Simulation summary

Task: estimate the r2SCAN ΔSCF result for a Ga atom (with a share of the trapped electrons; neighbours O at 1.88, 1.91 and 1.96 Å; nearest metal Zn at 2.36 Å; 3.47 Å from the defect) at interstitial H (charge -1; as a hydroxyl; nearest metals Zn at 2.2 Å, Ga at 2.6 Å, Ga at 2.7 Å, Ga at 2.8 Å and Ga at 2.9 Å) in amorphous GaZnO_x (Ga/Zn = 5/1) (remark: not checked against measurements; a learned potential made the glass; metals trap two of the electrons; includes a lasting rearrangement of the glass; without the cell's charged background, about 0.2 eV higher per unit of positive charge).
Answer: ΔBE(Ga 2p) relative to the Ga mean in the defect-free film -0.54 eV

Q: What does PBEsol ΔSCF on r2SCAN geometries give for the gallium–zinc complex ($\mathrm{Ga_{i}}$–$\mathrm{Zn_{Ga}}$) in monoclinic Ga$_2$O$_3$ (charge +2, on the Ga site with 4 O at 1.84 to 1.87 Å, atom: Ga with 4 O at 1.81 to 1.94 Å, part of the defect) (remark: such values missed their lab check, which had only other elements)?
A: The Ga 2p binding energy minus its site-averaged value in the defect-free lattice is 1.08 eV.

Task: estimate the LAK ΔSCF on r2SCAN geometries result for a Ga atom (neighbours O at 1.83, 1.88 and 1.96 Å; H at 1.54 Å; nearest metal Ga at 2.81 Å; 1.54 Å from the defect) at interstitial H (charge -1; as H on metal; nearest metals Ga at 1.5 Å, Ga at 2.6 Å, Ga at 2.6 Å, In at 2.9 Å and Zn at 3.2 Å) in a-InGaZnO (In:Ga:Zn = 1:4:1) (remark: not checked against measurements; a learned potential made the glass; usually not the lowest form at this charge; includes a lasting rearrangement of the glass; without the cell's charged background, about 0.2 eV higher per unit of positive charge).
Answer: ΔBE(Ga 2p) relative to the Ga mean in the defect-free film -0.08 eV

Q: What does HSE06 ΔSCF on r2SCAN geometries give for a Ga atom (neighbours O at 1.81, 1.84 and 1.92 Å; H at 1.63 Å; nearest metal Zn at 2.95 Å; 1.63 Å from the defect) at an O vacancy with one H 4.1 Å away (charge +1; as H on metal; the missing O was bonded to 2 Ga and 1 Zn; the metals nearest to the vacant site are Zn at 2.0 Å, Ga at 2.5 Å, Ga at 3.3 Å, In at 3.6 Å and In at 3.7 Å) in low-density amorphous InGaZnO$_4$ (4.75 g/cm³) (remark: not checked against measurements; a learned potential made the glass; includes a lasting rearrangement of the glass; without the cell's charged background, about 0.2 eV higher per unit of positive charge)?
A: The ΔBE(Ga 2p) relative to the Ga mean in the defect-free film is 0.49 eV.

Task: estimate the PBEsol ΔSCF on HSE06 geometries result for a Ga atom (bonded to 4 O at 1.82 to 1.92 Å; 3.4 Å from the defect's centre; 4.1 Å into the amorphous InGaZnO4 from the interface) at an O vacancy (charge +2; 2.4 Å into the amorphous InGaZnO4 from the interface) in a stack of HfO$_2$ on InGaZnO$_4$ (both amorphous) (remark: atoms' shifts narrowly missed their lab check; one small model of the interface; includes a wider rearrangement of the stack; atoms move off their sites).
Answer: core-level shift (CLS) of Ga 2p from its mean binding energy inside the pristine (defect-free) amorphous InGaZnO$_4$ 0.47 eV, initial-state term of the Ga 2p XPS chemical shift, measured from the mean peak position within the amorphous InGaZnO$_4$ layer of the model without the defect 0.48 eV and core-hole relaxation contribution to the Ga 2p chemical shift vs. the defect-free a-InGaZnO$_4$ interior average -0.01 eV

Q: What does LAK ΔSCF on r2SCAN geometries give for a Ga atom (neighbours O at 1.84, 1.89 and 1.89 Å; H at 1.56 Å; nearest metal Zn at 3.15 Å; 1.56 Å from the defect) at an O vacancy holding two H (charge 0; as two H on metals; the missing O was bonded to 2 Ga and 1 Zn; nearest metals Ga at 2.0 Å, Zn at 2.0 Å, Ga at 2.3 Å, Ga at 3.2 Å and Ga at 3.2 Å) in amorphous GaZnO_x (Ga/Zn = 2/1) (remark: not checked against measurements; a learned potential made the glass)?
A: The ΔBE(Ga 2p) relative to the Ga mean in the defect-free film is -0.22 eV.

Q: What does LAK ΔSCF on r2SCAN geometries give for a Ga atom (neighbours O at 1.82, 1.84 and 1.86 Å; H at 1.68 Å; nearest metal Zn at 2.77 Å; 1.68 Å from the defect) at an O vacancy with one H 4.0 Å away (charge -1; as H on metal; the missing O was bonded to 1 Ga and 2 Zn; the metals nearest to the vacant site are Zn at 1.4 Å, Zn at 1.7 Å, Ga at 2.1 Å, Ga at 3.1 Å and Zn at 3.2 Å) in amorphous GaZnO_x (Ga/Zn = 1/2) (remark: not checked against measurements; a learned potential made the glass; metals trap two of the electrons, and in HSE06 such forms are almost never as stable as charge +1; without the cell's charged background, about 0.2 eV higher per unit of positive charge)?
A: The ΔBE(Ga 2p) relative to the Ga mean in the defect-free film is 0.08 eV.

Task: estimate the r2SCAN ΔSCF result for a Ga atom (neighbours O at 1.83, 1.84 and 1.86 Å; H at 1.65 Å; nearest metal Zn at 3.08 Å; 1.65 Å from the defect) at an O vacancy holding one H (charge +1; as H on metal; the missing O was bonded to 1 Ga and 2 Zn; nearest metals Ga at 1.8 Å, Zn at 2.1 Å, Zn at 2.8 Å, Zn at 3.2 Å and Zn at 3.3 Å) in a-InGaZnO (In:Ga:Zn = 1:1:4) (remark: not checked against measurements; a learned potential made the glass; without the cell's charged background, about 0.2 eV higher per unit of positive charge).
Answer: ΔBE(Ga 2p) relative to the Ga mean in the defect-free film 0.61 eV